Computed values

Q: What does r2SCAN+rVV10//rev-vdW-DF2 give for the splitting of surface-bound N(CH3)2 into adsorbed CH3NCH2 and one hydrogen adatom on the silicon-terminated (110) face of Mo3Si precovered with 14.8 nitrogen atoms per square nanometer (1.35 nm² cell) (remark: the same calculation in rev-vdW-DF2 missed its lab check on clean surfaces' barriers; the layer has a lower arrangement that the search missed; the surface itself rearranges; counts from the reactant's rearranged layer; may include a further rebuilding of the surface)?
A: The energy of the transition state less that on the clean surface, both relative to the gas is -1.20 eV.